DFT results

We ran GGA-PBEsol on Co (space group P63/mmc) (under a constant hydrostatic pressure of 4 GPa, in tension along [0001], other stresses relaxed, stress and strain counted from the hydrostatic state) (remark: past the first instability in PBEsol) and found that its magnetic moment (per 2-atom cell, at 27.5% tensile strain) is 3.47 μB, its magnetic moment (per 2-atom cell, at 30% tensile strain) is 3.49 μB, its magnetic moment (per 2-atom cell, at 32.5% tensile strain) is 3.5 μB and its magnetic moment (per 2-atom cell, at 35% tensile strain) is 3.51 μB.

When an ordered alloy formed by replacing 1 out of every 8 N atoms with O in AlN (space group P6$_{3}$mc) (wz-Al$_{8}$N$_{7}$O, charge-neutral, SG Cm, shear loading on (10$\bar{1}$0) along [$\bar{1}$2$\bar{1}$0], remaining stresses relaxed) is calculated with r²SCAN (remark: the cell distorts with no load, and only one orientation of that was followed), the magnetic moment (per 16-atom cell, at 17.5% shear strain) is 1 μB, the magnetic moment (per 16-atom cell, at 21% shear strain) is 1 μB, the magnetic moment (per 16-atom cell, at 22.6% shear strain) is 1 μB and the magnetic moment (per 16-atom cell, at 24.5% shear strain) is 1 μB.

We ran GGA-PBEsol on Ni (space group Fm-3m) (in shear on (111) along [-1-12], other stresses relaxed) and found that its magnetic moment (per 1-atom cell, at 0% shear strain) is 0.62 μB, its magnetic moment (per 1-atom cell, at 1.4% shear strain) is 0.62 μB, its magnetic moment (per 1-atom cell, at 3.5% shear strain) is 0.62 μB, its magnetic moment (per 1-atom cell, at 7% shear strain) is 0.62 μB, its magnetic moment (per 1-atom cell, at 10.5% shear strain) is 0.62 μB and its magnetic moment (per 1-atom cell, at 14% shear strain) is 0.62 μB.